| compound | space group | case | functional | remark | result |
|---|---|---|---|---|---|
| In8Mg | I4/mmm | - | BEEF-vdW | doubtful | mean density of states in a window of roughly ±0.2 eV centred on EF 0.477 states/eV per atom |
| Pt2Cu | - | (0001) film, about 13 Å thick, with Pd for the outermost Pt | LDA | doubtful | mean density of states in a window of roughly ±0.2 eV centred on EF 0.959 states/eV per atom |
| Ag3Cs4LiTe8Ti2 | C2 | - | GGA-PBEsol | - | mean Li–neighbor distance (4 nearest neighbors) 2.753 Å; mean Ag–neighbor distance (4 nearest neighbors) 2.774 Å |
| Mg5Pd6Sn | P2/m | (001) surface, 19.9 Å film | GGA-PBEsol | - | calculated band gap 0.00 eV |
| In3S6Sb | P21/m | antimony-site hafnium, substituted fraction x = 1/4 | optB88-vdW | doubtful: it includes the strain energy of another functional's geometry | ΔE_sub -3.13 eV |
| CeP2Rh2Y | Pc | - | HSE | - | enthalpy of formation -1.50 eV/atom |
| beta-CNb2 | - | niobium-site zirconium, substituted fraction x = 1/18 | HSEsol+SOC | - | mean density of states in a window of roughly ±0.4 eV centred on EF 0.372 states/eV per atom |
| CuGeTi | I4/mmm | (001) slab, slab thickness = 13.0 Å | r²SCAN | - | average nearest-neighbor distance 2.556 Å; separation of the film's two opposite outermost atomic planes 10.66 Å; minimum interatomic distance 2.533 Å |
| PdW2 | P4/nmm | - | r²SCAN | - | bulk modulus 278 GPa |
| Ga5ScZn | P4/mmm | - | HSE | - | mean density of states in a window of roughly ±0.4 eV centred on EF 0.295 states/eV per atom |
| Br6KV2 | P-31m | - | LDA | - | mean density of states in a window of roughly ±0.4 eV centred on EF 0.711 states/eV per atom; spin polarization P close to the Fermi level 100 %; largest single-site spin moment (m_max) 2.375 μ_B |
| In6La | P4/nbm | (101) slab, slab thickness = 7.8 Å | r²SCAN | - | work function 4.02 eV |
| Ba2O9SrTi3 | Cm | barium-site yttrium, substituted fraction x = 1/4 | GGA-PBEsol | - | lattice parameter a 5.585 Å; length of lattice vector b 16.71 Å; lattice parameter c 3.914 Å; ⟨d⟩ from the doped site to its 12 NNs 2.713 Å; relative change in mean atomic volume -1.784 % |
| Ba2GePd | R3m | - | GGA-PBEsol | - | lowest Γ-point phonon frequency excluding acoustic modes (imaginary reported as negative) 57.90 cm-1 |
| AlHf6Mo | I4/mmm | (100) slab, slab thickness = 9.0 Å | GGA-PBEsol | - | work function 4.14 eV |
| tetragonal C2Ce | I4/mmm | (110) slab, slab thickness = 7.9 Å | r²SCAN | - | average nearest-neighbor distance 1.705 Å; separation of the film's two opposite outermost atomic planes 5.451 Å; minimum interatomic distance 1.288 Å |
| CaPPt | P-6m2 | (11-20) slab, slab thickness = 22.1 Å | HSE | - | calculated band gap 0.00 eV |
| In3Ga3Se4Te2 | Cm | - | LDA | - | calculated band gap 0.39 eV |
| Ta6CrRu | I4/mmm | - | GGA-PBEsol | - | mean density of states in a window of roughly ±0.2 eV centred on EF 0.640 states/eV per atom; isotropic shear modulus μ (Hill approximation) 92.73 GPa; Hill Young's modulus EH 245.6 GPa; C11 355.6 GPa; C12 185.2 GPa; C13 169.2 GPa |
| CaCu6Sb4 | P3 | neutral copper vacancy (7-fold site), 33 atoms/cell | r²SCAN | - | average outward displacement of the defect's nearest neighbors -0.056 Å; maximum host-atom displacement 0.226 Å |
| HfS3Se3Zr2 | - | neutral zirconium vacancy (site 2 of 2) in a sheet, 27 atoms/cell | HSE | - | calculated largest eigenvalue gap in the neighborhood of the Fermi level 2.192 eV; calculated gap between the highest occupied and lowest unoccupied levels 2.192 eV |
| Ag3CsSe2 | C2/m | neutral silver vacancy (next to 7 Ag and 3 Se), 36 atoms/cell | HSE | - | calculated largest eigenvalue gap in the neighborhood of the Fermi level 1.042 eV; calculated gap between the highest occupied and lowest unoccupied levels 0.000 eV |
| Al4N3P | Pm-3m | - | r²SCAN | doubtful: the cell and its end members may not have kept one structure | ΔE_mix vs. Fm-3m AlN and Fm-3m AlP 587.5 meV per atom |
| BiK4O12Ta3 | Im-3m | tantalum-site niobium, substituted fraction x = 1/6 | evGW@r²SCAN | - | calculated largest eigenvalue gap in the neighborhood of the Fermi level 2.661 eV; calculated gap between the highest occupied and lowest unoccupied levels 2.661 eV |